Computed values

With HSE06, we obtain for CsHgSe3Y (Cmcm, #63) a calculated Eg of 2.36 eV. As measured, it has a band gap of 2.54 eV (orthorhombic, single crystal, (001) face, measured on (001) crystal face).
Calculations on Cs3InO8V2 (P-3m1, #164) with HSE06 yield a calculated Eg of 5.06 eV.
Calculations on MoO3-II with HSE06 yield a calculated Eg of 3.29 eV. When MoO3 (Pnma) is measured, the band gap is 2.9 eV (direct).
Calculations on Bi4O9Sm2 (P2/m, #10) with r2SCAN (remark: 4f levels left out) yield a calculated Eg of 0.91 eV.
With r2SCAN, we obtain for AuBe5-type Cu5Gd a calculated Eg of 0.00 eV.
With r2SCAN, we obtain for Ca2NBr (R-3m) a calculated Eg of 2.80 eV.
With r²SCAN+rVV10, we obtain for Cl13CsLi4Pb2 (P-1, #2) a calculated Eg of 1.59 eV.
Calculations on I2Rb (P21/c, #14) with HSE06 yield a calculated Eg of 2.34 eV.